Simulation summary

## a free-standing (100) film of 8 cation layers cut from tetragonal (P42/nmc) Hf0.5Zr0.5O2, indexed on a 3.6 × 3.6 × 5.2 Å cell, Hf and Zr in alternate planes, with 4 H2O taken up on each face per 37 Å² cell
r²SCAN+rVV10 results
remark: this method missed its lab check; the bare film is only metastable; it may have no barrier to the lower form; only metastable
E<sub>ads</sub> per H<sub>2</sub>O on the clean slab (negative if exothermic): -1.393 eV

## a free-standing (001) film of 6 cation layers cut from polar orthorhombic (Pca21) HfO2, polar axis c, at -3% biaxial strain, with 1 × (OH⁻ added on the positive face and H⁺ added on the negative face) per 25 Å² cell
r²SCAN on r²SCAN+rVV10 geometries results
remark: not checked against measurements; rough, as the bare film leaves this phase
reaction energy ΔE per +/− charge pair deposited on the surfaces of the adsorbate-free slab, with H<sub>2</sub>O as reactant (negative if downhill): -0.129 eV

## freestanding ZrO<sub>2</sub> membrane with (101) faces and 8 cation layers, derived from the polar oIII polymorph (Pca2_1), polar along c, F⁻ addition (positive face) paired with O-to-F exchange (negative face), 1 of each per cell, in-plane area 37 Å²
HSE06 on r²SCAN+rVV10 geometries results
remark: not checked against measurements; the bare film is only metastable
ΔE<sub>rxn</sub> per surface charge pair for bare slab + HF → modified slab + H<sub>2</sub>O: -3.957 eV
IE shift vs. bare film (from bulk E<sub>v</sub>, avg. of both faces): 0.45 eV

## a free-standing (0001) film of 7 cation layers cut from wurtzite (P63mc) AlN, 2×2 cell, with 3 × (OH⁻ added on the positive face and H⁺ added on the negative face) per 33 Å² cell
PBEsol on r²SCAN+rVV10 geometries results
remark: not checked against measurements; the bare film is only metastable
reaction energy ΔE per +/− charge pair deposited on the surfaces of the adsorbate-free slab, with H<sub>2</sub>O as reactant (negative if downhill): -5.219 eV

## 6-cation-layer free-standing (0001) slab of hexagonal wurtzite ZnO (P63mc), 1 H⁺ on the negative surface balanced by as many NH<sub>2</sub>⁻ on the positive surface, adsorbed in a 36 Å² (2×2) cell
PBEsol on r²SCAN+rVV10 geometries results
remark: not checked against measurements; unsure, as the film's gap is nearly or fully closed in r2SCAN+rVV10; includes the effect of the field from its faces' net charge; the bare film is only metastable
reaction energy ΔE per +/− charge pair deposited on the surfaces of the adsorbate-free slab, with NH<sub>3</sub> as reactant (negative if downhill): -3.106 eV